[r2SCAN+rVV10] Ag8Se6S [Pm-3]: electron density of states mass = 0.39 m_e, effective density of conduction states at 300 K = 6.2e+18 per cm³, distance to the next conduction band = 1.49 eV, hole mass = 0.51 m_e, hole density of states mass = 2.2 m_e, effective density of valence states at 300 K = 8.4e+19 per cm³
[r2SCAN] Ca4H14Mg3 [P-62m]: electron density of states mass = 3.0 m_e, effective density of conduction states at 300 K = 1.3e+20 per cm³, distance to the next conduction band = 0.00 eV, hole mass = 1.3 m_e, hole density of states mass = 1.6 m_e, effective density of valence states at 300 K = 5.1e+19 per cm³
[r2SCAN] NaSrCmWO6 [F-43m]: electron density of states mass = 5.4 m_e, effective density of conduction states at 300 K = 3.1e+20 per cm³, distance to the next conduction band of its spin = 0.03 eV, hole mass = 2.4 m_e, hole density of states mass = 5.7 m_e, effective density of valence states at 300 K = 3.4e+20 per cm³
[r2SCAN+rVV10] Br9CuMg2Rb3 [C2/m]: electron density of states mass = 1.3 m_e, effective density of conduction states at 300 K = 3.8e+19 per cm³, distance to the next conduction band of its spin = 0.16 eV, hole mass = 1.7 m_e, hole density of states mass = 3.5 m_e, effective density of valence states at 300 K = 1.7e+20 per cm³
[r2SCAN] CuGaO4Pd [Imma]: electron density of states mass = 0.75 m_e, effective density of conduction states at 300 K = 1.6e+19 per cm³, distance to the next conduction band = 0.51 eV, hole mass = 3.4 m_e, hole density of states mass = 4.2 m_e, effective density of valence states at 300 K = 2.2e+20 per cm³
[r2SCAN+rVV10] Np3S8Tl3Zr [R-3m]: electron density of states mass = 0.56 m_e, effective density of conduction states at 300 K = 1e+19 per cm³, distance to the next conduction band of its spin = 0.32 eV, distance to the conduction bottom of the other spin = 0.35 eV, hole mass = 0.82 m_e, hole density of states mass = 1.1 m_e
[r2SCAN+rVV10] C26H42N4 [P-1]: electron density of states mass = 5.6 m_e, effective density of conduction states at 300 K = 3.3e+20 per cm³, distance to the next conduction band = 0.22 eV, hole mass = 17 m_e, hole density of states mass = 7.6 m_e, effective density of valence states at 300 K = 5.3e+20 per cm³
[r2SCAN+U] K2Co(H2P2O7)2·2H2O [P-1]: electron density of states mass = 18 m_e, effective density of conduction states at 300 K = 1.9e+21 per cm³, distance to the next conduction band of its spin = 0.94 eV, distance to the conduction bottom of the other spin = 0.91 eV, hole density of states mass = 13 m_e, effective density of valence states at 300 K = 1.1e+21 per cm³
[r2SCAN] F7IrLi3 [Cm]: electron density of states mass = 18 m_e, effective density of conduction states at 300 K = 2e+21 per cm³, distance to the next conduction band of its spin = 2.85 eV, distance to the conduction bottom of the other spin = 2.67 eV, hole mass = 24 m_e, hole density of states mass = 9.9 m_e
[r2SCAN] Lu(SeO3)F [P21/m]: electron density of states mass = 1.9 m_e, effective density of conduction states at 300 K = 6.5e+19 per cm³, distance to the next conduction band = 1.23 eV, hole mass = 2.3 m_e, hole density of states mass = 5.3 m_e, effective density of valence states at 300 K = 3e+20 per cm³
[r2SCAN+rVV10] Ba3GeI2 [Fddd]: electron density of states mass = 0.93 m_e, effective density of conduction states at 300 K = 2.3e+19 per cm³, distance to the next conduction band = 0.00 eV, hole mass = 6.9 m_e, hole density of states mass = 4.8 m_e, effective density of valence states at 300 K = 2.7e+20 per cm³
[r2SCAN+U] Ba4Mn3O12Pu [C2/m]: electron density of states mass = 8.7 m_e, effective density of conduction states at 300 K = 6.4e+20 per cm³, distance to the next conduction band of its spin = 0.10 eV, hole mass = 7.1 m_e, hole density of states mass = 6.3 m_e, effective density of valence states at 300 K = 4e+20 per cm³